Relaxed structures from a DFT study of the etch step *Ga + *NH2 + HF(g) + NH3(g) → *Ga-F + NH3(g) + NH3(g) (HF turning NH2 into NH3, with NH3 as the proton's relay) on GaN(10-10), with one NH2 on each top Ga and one H on each top N

They can include metastable forms, forms that only their symmetry keeps from distorting, and reference structures, such as a clean host or a free molecule. Many lattices were held, and may come from another functional. Learned potentials proposed many of the starting structures, and made any amorphous part.

A slab (1 F, 48 Ga, 40 H and 61 N atoms), relaxed in r2SCAN+rVV10 with the first 72 atoms held:
150
Lattice="10.8451 0 0 -4.9375 9.0948 0 0 0 30" pbc="T T F"
H 2.153 0.94 6
H 4.947 2.454 6.001
H 7.739 3.969 6
H -0.313 5.485 6.001
H 2.476 7.003 6
H 5.271 8.517 6.001
H 4.32 0.944 6.148
H 7.113 2.458 6.148
H -0.94 3.975 6.149
H 1.854 5.49 6.149
H 4.644 7.007 6.148
H -3.407 8.523 6.148
N 1.445 0.383 6.471
N 4.237 1.899 6.471
N 7.03 3.414 6.471
N -1.023 4.93 6.472
N 1.769 6.446 6.472
N 4.561 7.962 6.471
H 8.385 1.216 7.479
H 0.332 2.733 7.479
H 3.125 4.248 7.479
H 5.918 5.764 7.479
H -2.135 7.279 7.479
H 0.656 8.796 7.479
Ga 1.394 0.711 8.309
Ga 4.186 2.227 8.309
Ga 6.979 3.743 8.309
Ga -1.074 5.258 8.309
Ga 1.718 6.775 8.31
Ga 4.51 8.29 8.309
N 8.537 0.934 8.448
N 0.484 2.45 8.448
N 3.276 3.966 8.448
N 6.068 5.481 8.448
N -1.985 6.997 8.448
N 0.807 8.513 8.448
Ga 6.809 0.778 9.312
N 3.084 0.95 9.274
Ga -1.244 2.294 9.312
N 5.876 2.466 9.274
Ga 1.548 3.81 9.312
N 8.668 3.982 9.274
Ga 4.341 5.326 9.312
N 0.615 5.498 9.275
Ga -3.712 6.841 9.312
N 3.407 7.013 9.274
Ga -0.92 8.357 9.312
N 6.199 8.529 9.274
N 7.122 0.198 11.127
Ga 2.79 1.514 11.105
N -0.93 1.714 11.127
Ga 5.582 3.03 11.106
N 1.862 3.23 11.127
Ga 8.374 4.546 11.106
N 4.654 4.745 11.127
Ga 0.321 6.062 11.106
N -3.399 6.261 11.127
Ga 3.113 7.577 11.106
N -0.607 7.777 11.128
Ga 5.905 9.093 11.105
Ga 5.421 0.001 12.048
N 1.697 0.198 12.031
Ga 8.213 1.517 12.047
N 4.489 1.714 12.031
Ga 0.16 3.033 12.048
N 7.282 3.229 12.032
Ga 2.952 4.549 12.048
N -0.771 4.745 12.031
Ga 5.745 6.064 12.048
N 2.021 6.261 12.031
Ga -2.309 7.58 12.048
N 4.813 7.777 12.031
Ga 1.393 0.758 13.865
N 8.517 0.956 13.882
Ga 4.188 2.278 13.864
N 0.463 2.472 13.883
Ga 6.98 3.787 13.866
N 3.254 3.988 13.878
Ga -1.072 5.306 13.866
N 6.05 5.502 13.878
Ga 1.718 6.824 13.869
N -2.003 7.019 13.878
Ga 4.507 8.337 13.866
N 0.789 8.536 13.883
Ga 6.822 0.752 14.815
N 3.097 0.956 14.782
Ga 9.609 2.27 14.814
N 5.89 2.467 14.788
Ga 1.555 3.791 14.807
N -2.162 3.986 14.788
Ga 4.347 5.308 14.8
N 0.625 5.506 14.796
Ga 7.139 6.825 14.8
N 3.417 7.022 14.797
Ga -0.913 8.336 14.804
N 6.207 8.537 14.789
Ga 10.823 0.008 16.615
Ga 2.789 1.536 16.598
Ga 5.569 3.047 16.605
N 1.858 3.23 16.641
Ga -2.48 4.572 16.602
N 4.643 4.739 16.622
Ga 0.32 6.092 16.617
N -3.4 6.269 16.628
Ga 3.122 7.593 16.631
N -0.613 7.785 16.641
N 7.129 0.197 16.653
N 9.907 1.711 16.652
N 1.711 0.184 17.467
N 4.506 1.682 17.493
N 7.288 3.223 17.477
N -0.754 4.724 17.486
N 2.042 6.233 17.503
N 4.84 7.743 17.5
Ga 8.22 1.505 17.622
Ga 0.18 2.996 17.599
Ga 2.973 4.511 17.602
Ga 5.759 6.013 17.592
Ga -2.299 7.554 17.59
Ga 0.509 9.061 17.61
H 1.532 0.549 18.404
H 4.327 2.078 18.425
H 7.139 3.586 18.424
H -0.943 5.039 18.44
H 1.82 6.585 18.443
H 4.717 7.97 18.505
N 3.333 3.838 19.333
N 0.801 8.376 19.349
N 0.421 2.446 19.411
N 6.12 5.436 19.355
N -2.135 7.169 19.443
N 8.493 1.299 19.464
H 5.552 4.616 19.563
H -0.529 2.141 19.685
H 2.594 3.221 19.659
H -2.688 6.341 19.678
H -1.171 7.021 19.731
H 1.702 8.689 19.707
H 8.798 0.396 19.835
H 7.724 1.639 20.03
H 0.618 3.26 19.992
H 3.452 4.558 20.04
H 5.773 6.158 19.991
H 0.112 8.694 20.025
F 4.819 7.955 20.292
H 1.038 0.848 20.415
H -3.122 8.394 20.387
H 5.958 8.505 20.635
N -3.87 8.993 20.837
H -3.694 9.07 21.832

A slab (1 F, 48 Ga, 40 H and 61 N atoms), relaxed in r2SCAN+rVV10 with the first 72 atoms held:
150
Lattice="10.8451 0 0 -4.9375 9.0948 0 0 0 30" pbc="T T F"
H 2.153 0.94 6
H 4.947 2.454 6.001
H 7.739 3.969 6
H -0.313 5.485 6.001
H 2.476 7.003 6
H 5.271 8.517 6.001
H 4.32 0.944 6.148
H 7.113 2.458 6.148
H -0.94 3.975 6.149
H 1.854 5.49 6.149
H 4.644 7.007 6.148
H -3.407 8.523 6.148
N 1.445 0.383 6.471
N 4.237 1.899 6.471
N 7.03 3.414 6.471
N -1.023 4.93 6.472
N 1.769 6.446 6.472
N 4.561 7.962 6.471
H 8.385 1.216 7.479
H 0.332 2.733 7.479
H 3.125 4.248 7.479
H 5.918 5.764 7.479
H -2.135 7.279 7.479
H 0.656 8.796 7.479
Ga 1.394 0.711 8.309
Ga 4.186 2.227 8.309
Ga 6.979 3.743 8.309
Ga -1.074 5.258 8.309
Ga 1.718 6.775 8.31
Ga 4.51 8.29 8.309
N 8.537 0.934 8.448
N 0.484 2.45 8.448
N 3.276 3.966 8.448
N 6.068 5.481 8.448
N -1.985 6.997 8.448
N 0.807 8.513 8.448
Ga 6.809 0.778 9.312
N 3.084 0.95 9.274
Ga -1.244 2.294 9.312
N 5.876 2.466 9.274
Ga 1.548 3.81 9.312
N 8.668 3.982 9.274
Ga 4.341 5.326 9.312
N 0.615 5.498 9.275
Ga -3.712 6.841 9.312
N 3.407 7.013 9.274
Ga -0.92 8.357 9.312
N 6.199 8.529 9.274
N 7.122 0.198 11.127
Ga 2.79 1.514 11.105
N -0.93 1.714 11.127
Ga 5.582 3.03 11.106
N 1.862 3.23 11.127
Ga 8.374 4.546 11.106
N 4.654 4.745 11.127
Ga 0.321 6.062 11.106
N -3.399 6.261 11.127
Ga 3.113 7.577 11.106
N -0.607 7.777 11.128
Ga 5.905 9.093 11.105
Ga 5.421 0.001 12.048
N 1.697 0.198 12.031
Ga 8.213 1.517 12.047
N 4.489 1.714 12.031
Ga 0.16 3.033 12.048
N 7.282 3.229 12.032
Ga 2.952 4.549 12.048
N -0.771 4.745 12.031
Ga 5.745 6.064 12.048
N 2.021 6.261 12.031
Ga -2.309 7.58 12.048
N 4.813 7.777 12.031
Ga 1.393 0.759 13.867
N 8.516 0.954 13.883
Ga 4.187 2.276 13.866
N 0.464 2.473 13.882
Ga 6.98 3.784 13.865
N 3.255 3.987 13.878
Ga -1.071 5.305 13.865
N 6.049 5.499 13.876
Ga 1.72 6.823 13.869
N -2.002 7.02 13.877
Ga 4.508 8.336 13.869
N 0.79 8.535 13.882
Ga 6.823 0.749 14.821
N 3.096 0.956 14.791
Ga 9.611 2.266 14.814
N 5.89 2.464 14.79
Ga 1.556 3.791 14.806
N -2.161 3.983 14.785
Ga 4.347 5.308 14.801
N 0.626 5.507 14.798
Ga 7.134 6.825 14.787
N 3.415 7.02 14.796
Ga -0.909 8.339 14.796
N -4.635 8.539 14.793
Ga 10.815 0.006 16.626
Ga 2.786 1.541 16.61
N 9.908 1.713 16.649
Ga 5.571 3.042 16.607
N 1.86 3.234 16.638
Ga 8.366 4.563 16.596
N 4.651 4.736 16.622
Ga 0.327 6.091 16.619
N -3.396 6.261 16.613
Ga 3.133 7.593 16.635
N -0.608 7.785 16.639
N 7.124 0.191 16.658
N 1.709 0.186 17.487
N 4.507 1.681 17.499
N 7.291 3.219 17.476
N -0.759 4.733 17.481
N 2.045 6.231 17.506
Ga -2.314 7.573 17.507
N 4.843 7.739 17.491
Ga 8.227 1.495 17.636
Ga 0.18 2.996 17.599
Ga 2.982 4.506 17.603
Ga 5.756 6.022 17.586
Ga 0.511 9.065 17.624
H 1.53 0.516 18.441
H 4.324 2.09 18.426
H 7.15 3.565 18.428
H -0.921 4.996 18.454
H 1.86 6.546 18.463
H 4.688 7.914 18.533
N 3.369 3.846 19.327
N 0.437 2.49 19.399
N 6.197 5.534 19.364
N -2.182 7.113 19.42
N 0.66 8.381 19.391
N 8.507 1.279 19.466
H 5.73 4.662 19.61
H -2.729 6.25 19.592
H -0.478 2.124 19.704
H 2.62 3.263 19.692
H -1.208 7.063 19.729
H 1.628 8.42 19.714
H 8.794 0.345 19.793
H 5.729 6.241 19.946
H 7.72 1.581 20.031
H 0.619 3.299 19.99
H 3.546 4.575 20.013
H -2.708 7.854 19.998
F 4.537 7.818 20.078
H 0.153 8.963 20.057
H 1.067 0.764 20.586
H 6.073 8.489 20.655
N -3.826 8.871 20.844
H -3.687 8.832 21.849

A slab (1 F, 48 Ga, 40 H and 61 N atoms), relaxed in r2SCAN+rVV10 with the first 72 atoms held:
150
Lattice="10.8451 0 0 -4.9375 9.0948 0 0 0 30" pbc="T T F"
H 2.153 0.94 6
H 4.947 2.454 6.001
H 7.739 3.969 6
H -0.313 5.485 6.001
H 2.476 7.003 6
H 5.271 8.517 6.001
H 4.32 0.944 6.148
H 7.113 2.458 6.148
H -0.94 3.975 6.149
H 1.854 5.49 6.149
H 4.644 7.007 6.148
H -3.407 8.523 6.148
N 1.445 0.383 6.471
N 4.237 1.899 6.471
N 7.03 3.414 6.471
N -1.023 4.93 6.472
N 1.769 6.446 6.472
N 4.561 7.962 6.471
H 8.385 1.216 7.479
H 0.332 2.733 7.479
H 3.125 4.248 7.479
H 5.918 5.764 7.479
H -2.135 7.279 7.479
H 0.656 8.796 7.479
Ga 1.394 0.711 8.309
Ga 4.186 2.227 8.309
Ga 6.979 3.743 8.309
Ga -1.074 5.258 8.309
Ga 1.718 6.775 8.31
Ga 4.51 8.29 8.309
N 8.537 0.934 8.448
N 0.484 2.45 8.448
N 3.276 3.966 8.448
N 6.068 5.481 8.448
N -1.985 6.997 8.448
N 0.807 8.513 8.448
Ga 6.809 0.778 9.312
N 3.084 0.95 9.274
Ga -1.244 2.294 9.312
N 5.876 2.466 9.274
Ga 1.548 3.81 9.312
N 8.668 3.982 9.274
Ga 4.341 5.326 9.312
N 0.615 5.498 9.275
Ga -3.712 6.841 9.312
N 3.407 7.013 9.274
Ga -0.92 8.357 9.312
N 6.199 8.529 9.274
N 7.122 0.198 11.127
Ga 2.79 1.514 11.105
N -0.93 1.714 11.127
Ga 5.582 3.03 11.106
N 1.862 3.23 11.127
Ga 8.374 4.546 11.106
N 4.654 4.745 11.127
Ga 0.321 6.062 11.106
N -3.399 6.261 11.127
Ga 3.113 7.577 11.106
N -0.607 7.777 11.128
Ga 5.905 9.093 11.105
Ga 5.421 0.001 12.048
N 1.697 0.198 12.031
Ga 8.213 1.517 12.047
N 4.489 1.714 12.031
Ga 0.16 3.033 12.048
N 7.282 3.229 12.032
Ga 2.952 4.549 12.048
N -0.771 4.745 12.031
Ga 5.745 6.064 12.048
N 2.021 6.261 12.031
Ga -2.309 7.58 12.048
N 4.813 7.777 12.031
Ga 1.396 0.762 13.865
N 8.514 0.956 13.881
Ga 4.185 2.279 13.869
N 0.463 2.474 13.882
Ga 6.976 3.786 13.866
N 3.258 3.993 13.884
Ga -1.073 5.304 13.866
N 6.044 5.499 13.879
Ga 1.721 6.824 13.869
N -2.002 7.019 13.876
Ga 4.502 8.336 13.866
N 0.792 8.538 13.877
Ga 6.818 0.757 14.818
N 3.093 0.962 14.798
Ga 9.609 2.268 14.811
N 5.887 2.473 14.798
Ga 1.557 3.789 14.81
N 8.679 3.984 14.79
Ga 4.347 5.31 14.818
N 0.625 5.504 14.792
Ga 7.134 6.823 14.783
N 3.414 7.023 14.806
Ga -0.908 8.346 14.788
N 6.209 8.535 14.774
Ga 10.828 0.013 16.598
N 7.111 0.208 16.648
Ga 2.78 1.55 16.627
N 9.906 1.712 16.645
Ga 5.57 3.042 16.622
N 1.855 3.242 16.641
Ga 8.36 4.556 16.603
Ga 0.329 6.088 16.61
N 7.446 6.256 16.616
Ga 3.101 7.607 16.639
N -0.6 7.785 16.618
N 4.661 4.749 16.653
N 1.709 0.177 17.463
N 4.501 1.691 17.505
N 7.295 3.21 17.508
N -0.761 4.732 17.483
N 2.036 6.236 17.508
Ga -2.305 7.583 17.471
N 4.829 7.756 17.469
Ga 8.233 1.477 17.643
Ga 0.172 2.997 17.61
Ga 2.976 4.511 17.623
Ga 5.759 6.05 17.595
Ga 0.499 9.071 17.625
H 1.419 0.331 18.442
H 4.305 2.086 18.436
H 1.812 6.584 18.448
H 4.815 8.088 18.444
H 7.132 3.559 18.456
H -0.927 5.003 18.451
N 8.337 0.889 19.42
N 0.497 2.636 19.425
N 3.31 3.832 19.352
N 6.221 5.713 19.406
N -2.029 7.134 19.382
N 0.724 8.367 19.365
H -2.735 6.426 19.648
H -1.069 6.842 19.568
H 9.268 0.562 19.694
H 0.271 1.663 19.658
H 2.421 3.427 19.67
H 1.639 8.705 19.687
F -4.768 8.834 19.73
H 5.708 4.94 19.821
H 5.974 6.553 19.938
H -0.078 3.206 20.04
H 3.556 4.557 20.021
H -2.162 7.999 19.97
H 0.046 8.767 20.013
H 8.07 1.602 20.092
H 2.778 1.363 20.639
H 1.557 0.275 20.765
N 2.565 0.413 20.934
H 2.735 0.368 21.933

A slab (1 F, 48 Ga, 40 H and 61 N atoms), relaxed in r2SCAN+rVV10 with the first 72 atoms held:
150
Lattice="10.8451 0 0 -4.9375 9.0948 0 0 0 30" pbc="T T F"
H 2.153 0.94 6
H 4.947 2.454 6.001
H 7.739 3.969 6
H -0.313 5.485 6.001
H 2.476 7.003 6
H 5.271 8.517 6.001
H 4.32 0.944 6.148
H 7.113 2.458 6.148
H -0.94 3.975 6.149
H 1.854 5.49 6.149
H 4.644 7.007 6.148
H -3.407 8.523 6.148
N 1.445 0.383 6.471
N 4.237 1.899 6.471
N 7.03 3.414 6.471
N -1.023 4.93 6.472
N 1.769 6.446 6.472
N 4.561 7.962 6.471
H 8.385 1.216 7.479
H 0.332 2.733 7.479
H 3.125 4.248 7.479
H 5.918 5.764 7.479
H -2.135 7.279 7.479
H 0.656 8.796 7.479
Ga 1.394 0.711 8.309
Ga 4.186 2.227 8.309
Ga 6.979 3.743 8.309
Ga -1.074 5.258 8.309
Ga 1.718 6.775 8.31
Ga 4.51 8.29 8.309
N 8.537 0.934 8.448
N 0.484 2.45 8.448
N 3.276 3.966 8.448
N 6.068 5.481 8.448
N -1.985 6.997 8.448
N 0.807 8.513 8.448
Ga 6.809 0.778 9.312
N 3.084 0.95 9.274
Ga -1.244 2.294 9.312
N 5.876 2.466 9.274
Ga 1.548 3.81 9.312
N 8.668 3.982 9.274
Ga 4.341 5.326 9.312
N 0.615 5.498 9.275
Ga -3.712 6.841 9.312
N 3.407 7.013 9.274
Ga -0.92 8.357 9.312
N 6.199 8.529 9.274
N 7.122 0.198 11.127
Ga 2.79 1.514 11.105
N -0.93 1.714 11.127
Ga 5.582 3.03 11.106
N 1.862 3.23 11.127
Ga 8.374 4.546 11.106
N 4.654 4.745 11.127
Ga 0.321 6.062 11.106
N -3.399 6.261 11.127
Ga 3.113 7.577 11.106
N -0.607 7.777 11.128
Ga 5.905 9.093 11.105
Ga 5.421 0.001 12.048
N 1.697 0.198 12.031
Ga 8.213 1.517 12.047
N 4.489 1.714 12.031
Ga 0.16 3.033 12.048
N 7.282 3.229 12.032
Ga 2.952 4.549 12.048
N -0.771 4.745 12.031
Ga 5.745 6.064 12.048
N 2.021 6.261 12.031
Ga -2.309 7.58 12.048
N 4.813 7.777 12.031
Ga 1.394 0.755 13.867
N 8.519 0.954 13.879
Ga 4.186 2.285 13.86
N 0.465 2.472 13.881
Ga 6.977 3.791 13.863
N 3.258 3.998 13.881
Ga -1.078 5.309 13.864
N 6.051 5.506 13.884
Ga 1.713 6.828 13.862
N -2.01 7.02 13.885
Ga 4.51 8.333 13.867
N 0.779 8.538 13.883
Ga 6.813 0.765 14.799
N 3.097 0.964 14.779
Ga 9.611 2.268 14.804
N 5.884 2.477 14.785
Ga 1.555 3.802 14.794
N -2.162 3.983 14.785
Ga 4.356 5.312 14.829
N 0.619 5.514 14.792
Ga 7.139 6.813 14.827
N 3.41 7.019 14.784
Ga -0.922 8.34 14.815
N 6.211 8.529 14.794
N 7.115 0.203 16.626
Ga 2.797 1.563 16.587
N 9.921 1.699 16.643
Ga 5.579 3.077 16.606
N 1.86 3.249 16.627
Ga 8.351 4.556 16.6
Ga 0.297 6.111 16.603
Ga 3.09 7.594 16.599
Ga 5.896 9.085 16.618
N 4.663 4.774 16.654
N 7.447 6.253 16.671
N -0.646 7.797 16.661
N 1.727 0.231 17.462
N 4.506 1.713 17.487
N 7.311 3.182 17.478
N -0.76 4.725 17.462
N 2.018 6.243 17.498
N 4.79 7.737 17.476
Ga 8.23 1.483 17.591
Ga 0.181 3.003 17.559
Ga 2.978 4.53 17.587
Ga -2.381 7.578 17.644
Ga 0.494 9.091 17.583
Ga 5.808 6.059 17.761
H 1.513 0.541 18.412
H 4.323 2.085 18.426
H 7.088 3.605 18.399
H -0.917 4.98 18.435
H 1.826 6.597 18.44
H 4.629 8.065 18.429
F -4.024 7.448 19.108
N 3.231 3.838 19.336
N 6.03 4.972 19.305
N 8.47 0.879 19.379
N 0.406 2.582 19.41
N 0.866 8.508 19.36
H 5.257 4.335 19.488
N -1.569 7.17 19.453
H -0.538 7.176 19.51
H 2.519 3.157 19.583
H 1.842 8.758 19.554
H 9.416 0.64 19.658
H -0.499 2.294 19.776
H -1.999 6.328 19.827
H 0.644 3.426 19.928
H 0.325 9.029 20.05
H 8.1 1.505 20.088
H 3.257 4.529 20.08
H 6.164 5.556 20.123
H -1.91 7.948 20.051
H 1.632 1.092 20.576
H -3.694 8.621 20.734
N 1.967 0.208 20.967
H 1.993 0.316 21.975

A slab (1 F, 48 Ga, 40 H and 61 N atoms), relaxed in r2SCAN+rVV10 with the first 72 atoms held:
150
Lattice="10.8451 0 0 -4.9375 9.0948 0 0 0 30" pbc="T T F"
H 2.153 0.94 6
H 4.947 2.454 6.001
H 7.739 3.969 6
H -0.313 5.485 6.001
H 2.476 7.003 6
H 5.271 8.517 6.001
H 4.32 0.944 6.148
H 7.113 2.458 6.148
H -0.94 3.975 6.149
H 1.854 5.49 6.149
H 4.644 7.007 6.148
H -3.407 8.523 6.148
N 1.445 0.383 6.471
N 4.237 1.899 6.471
N 7.03 3.414 6.471
N -1.023 4.93 6.472
N 1.769 6.446 6.472
N 4.561 7.962 6.471
H 8.385 1.216 7.479
H 0.332 2.733 7.479
H 3.125 4.248 7.479
H 5.918 5.764 7.479
H -2.135 7.279 7.479
H 0.656 8.796 7.479
Ga 1.394 0.711 8.309
Ga 4.186 2.227 8.309
Ga 6.979 3.743 8.309
Ga -1.074 5.258 8.309
Ga 1.718 6.775 8.31
Ga 4.51 8.29 8.309
N 8.537 0.934 8.448
N 0.484 2.45 8.448
N 3.276 3.966 8.448
N 6.068 5.481 8.448
N -1.985 6.997 8.448
N 0.807 8.513 8.448
Ga 6.809 0.778 9.312
N 3.084 0.95 9.274
Ga -1.244 2.294 9.312
N 5.876 2.466 9.274
Ga 1.548 3.81 9.312
N 8.668 3.982 9.274
Ga 4.341 5.326 9.312
N 0.615 5.498 9.275
Ga -3.712 6.841 9.312
N 3.407 7.013 9.274
Ga -0.92 8.357 9.312
N 6.199 8.529 9.274
N 7.122 0.198 11.127
Ga 2.79 1.514 11.105
N -0.93 1.714 11.127
Ga 5.582 3.03 11.106
N 1.862 3.23 11.127
Ga 8.374 4.546 11.106
N 4.654 4.745 11.127
Ga 0.321 6.062 11.106
N -3.399 6.261 11.127
Ga 3.113 7.577 11.106
N -0.607 7.777 11.128
Ga 5.905 9.093 11.105
Ga 5.421 0.001 12.048
N 1.697 0.198 12.031
Ga 8.213 1.517 12.047
N 4.489 1.714 12.031
Ga 0.16 3.033 12.048
N 7.282 3.229 12.032
Ga 2.952 4.549 12.048
N -0.771 4.745 12.031
Ga 5.745 6.064 12.048
N 2.021 6.261 12.031
Ga -2.309 7.58 12.048
N 4.813 7.777 12.031
Ga 1.394 0.758 13.865
N 8.516 0.955 13.886
Ga 4.186 2.276 13.867
N 0.462 2.47 13.883
Ga 6.979 3.787 13.864
N 3.254 3.988 13.879
Ga -1.073 5.303 13.865
N 6.047 5.501 13.876
Ga 1.718 6.827 13.865
N -2.004 7.017 13.878
Ga 4.508 8.337 13.867
N 0.787 8.538 13.883
Ga 6.817 0.755 14.819
N 3.092 0.957 14.791
Ga 9.611 2.267 14.817
N 5.889 2.47 14.788
Ga 1.555 3.787 14.806
N 8.681 3.98 14.783
Ga 4.346 5.309 14.799
N 0.631 5.504 14.783
Ga 7.14 6.82 14.801
N 3.416 7.025 14.8
Ga -0.916 8.338 14.804
N 6.21 8.535 14.79
Ga -0.003 0.006 16.614
Ga 2.781 1.528 16.614
Ga 5.574 3.052 16.605
N 1.852 3.223 16.641
Ga 8.364 4.563 16.599
N 4.643 4.743 16.623
Ga 0.306 6.087 16.598
N 7.435 6.256 16.623
Ga 3.106 7.605 16.624
N -0.617 7.783 16.634
N 7.113 0.203 16.663
N 9.916 1.704 16.66
N 1.723 0.158 17.498
N 4.504 1.701 17.479
N 7.293 3.211 17.489
N -0.758 4.728 17.459
N 2.035 6.233 17.488
N 4.833 7.744 17.489
Ga 8.225 1.497 17.624
Ga 0.166 3.018 17.601
Ga 2.971 4.505 17.59
Ga 5.758 6.013 17.593
Ga -2.292 7.513 17.608
Ga 0.473 9.067 17.612
H 1.503 0.471 18.445
H 4.332 2.056 18.428
H 7.132 3.597 18.428
H -0.96 5.123 18.391
H 1.85 6.557 18.441
H 4.755 8.031 18.467
N 3.283 3.882 19.348
N 6.082 5.392 19.341
N -1.928 6.736 19.291
N 0.421 2.612 19.448
N 0.495 8.634 19.448
N 8.527 1.218 19.456
H 5.415 4.674 19.612
H -2.732 6.174 19.575
H 0.248 7.668 19.643
H -0.454 2.146 19.725
H 2.487 3.33 19.661
H 8.976 0.381 19.811
H 1.378 8.833 19.908
H 0.4 3.498 19.954
H 3.406 4.622 20.032
H 6.011 6.15 20.018
H -1.765 7.403 20.036
H 7.779 1.482 20.086
F 6.032 8.303 20.158
H 1.613 1.483 20.413
H 2.95 0.462 20.484
H -3.942 8.835 20.49
N 2.006 0.617 20.84
H 2.075 0.748 21.844

A slab (1 F, 48 Ga, 40 H and 61 N atoms), relaxed in r2SCAN+rVV10 with the first 72 atoms held:
150
Lattice="10.8451 0 0 -4.9375 9.0948 0 0 0 30" pbc="T T F"
H 2.153 0.94 6
H 4.947 2.454 6.001
H 7.739 3.969 6
H -0.313 5.485 6.001
H 2.476 7.003 6
H 5.271 8.517 6.001
H 4.32 0.944 6.148
H 7.113 2.458 6.148
H -0.94 3.975 6.149
H 1.854 5.49 6.149
H 4.644 7.007 6.148
H -3.407 8.523 6.148
N 1.445 0.383 6.471
N 4.237 1.899 6.471
N 7.03 3.414 6.471
N -1.023 4.93 6.472
N 1.769 6.446 6.472
N 4.561 7.962 6.471
H 8.385 1.216 7.479
H 0.332 2.733 7.479
H 3.125 4.248 7.479
H 5.918 5.764 7.479
H -2.135 7.279 7.479
H 0.656 8.796 7.479
Ga 1.394 0.711 8.309
Ga 4.186 2.227 8.309
Ga 6.979 3.743 8.309
Ga -1.074 5.258 8.309
Ga 1.718 6.775 8.31
Ga 4.51 8.29 8.309
N 8.537 0.934 8.448
N 0.484 2.45 8.448
N 3.276 3.966 8.448
N 6.068 5.481 8.448
N -1.985 6.997 8.448
N 0.807 8.513 8.448
Ga 6.809 0.778 9.312
N 3.084 0.95 9.274
Ga -1.244 2.294 9.312
N 5.876 2.466 9.274
Ga 1.548 3.81 9.312
N 8.668 3.982 9.274
Ga 4.341 5.326 9.312
N 0.615 5.498 9.275
Ga -3.712 6.841 9.312
N 3.407 7.013 9.274
Ga -0.92 8.357 9.312
N 6.199 8.529 9.274
N 7.122 0.198 11.127
Ga 2.79 1.514 11.105
N -0.93 1.714 11.127
Ga 5.582 3.03 11.106
N 1.862 3.23 11.127
Ga 8.374 4.546 11.106
N 4.654 4.745 11.127
Ga 0.321 6.062 11.106
N -3.399 6.261 11.127
Ga 3.113 7.577 11.106
N -0.607 7.777 11.128
Ga 5.905 9.093 11.105
Ga 5.421 0.001 12.048
N 1.697 0.198 12.031
Ga 8.213 1.517 12.047
N 4.489 1.714 12.031
Ga 0.16 3.033 12.048
N 7.282 3.229 12.032
Ga 2.952 4.549 12.048
N -0.771 4.745 12.031
Ga 5.745 6.064 12.048
N 2.021 6.261 12.031
Ga -2.309 7.58 12.048
N 4.813 7.777 12.031
Ga 1.396 0.759 13.867
N 8.518 0.956 13.877
Ga 4.187 2.278 13.868
N 0.464 2.471 13.882
Ga 6.976 3.789 13.868
N 3.256 3.988 13.881
Ga -1.073 5.304 13.865
N 6.047 5.503 13.882
Ga 1.72 6.823 13.866
N -2.007 7.017 13.878
Ga 4.511 8.337 13.864
N 0.787 8.535 13.879
Ga 6.816 0.762 14.801
N 3.097 0.958 14.794
Ga 9.607 2.273 14.807
N 5.883 2.475 14.802
Ga 1.559 3.785 14.81
N 8.678 3.988 14.789
Ga 4.35 5.3 14.815
N 0.63 5.501 14.785
Ga 7.139 6.821 14.806
N 3.424 7.018 14.787
Ga -0.915 8.336 14.799
N -4.634 8.537 14.792
Ga 10.833 0.019 16.611
N 7.12 0.203 16.625
Ga 2.797 1.529 16.62
N 9.901 1.713 16.64
Ga 5.571 3.049 16.631
N 1.862 3.223 16.648
Ga -2.48 4.568 16.609
N 4.638 4.742 16.65
Ga 0.308 6.081 16.6
N 7.434 6.265 16.639
Ga 3.11 7.605 16.602
N -0.621 7.775 16.627
N 1.717 0.172 17.495
N 4.517 1.678 17.513
N 7.298 3.221 17.5
N -0.75 4.718 17.477
N 2.032 6.252 17.476
N 4.828 7.761 17.498
Ga 8.211 1.49 17.607
Ga 0.169 2.997 17.591
Ga 2.947 4.53 17.618
Ga 5.753 6.027 17.614
Ga -2.297 7.541 17.598
Ga 0.505 9.042 17.592
H 1.515 0.561 18.42
H 7.112 3.597 18.438
H -0.944 5.104 18.411
H 1.875 6.627 18.418
H 4.647 8.114 18.444
H 4.347 1.918 18.495
N -1.967 6.819 19.312
N 0.87 8.383 19.33
N 8.473 0.915 19.392
N 0.381 2.365 19.37
N 3.227 4.22 19.442
N 6.073 5.412 19.372
H 0.265 7.584 19.512
H 7.804 0.166 19.587
H -0.52 2.006 19.693
H 5.22 4.909 19.651
H -2.694 6.198 19.659
H 3.258 3.276 19.814
H 0.669 3.121 19.986
H 6.143 6.181 20.036
H 0.605 9.075 20.029
H 8.233 1.648 20.057
H 2.668 4.792 20.065
H -1.641 7.422 20.056
H 1.17 1.036 20.435
F 3.93 1.434 20.459
H -3.258 8.552 20.621
H 3.028 0.944 20.743
N 1.78 0.4 20.99
H 1.477 0.403 21.957
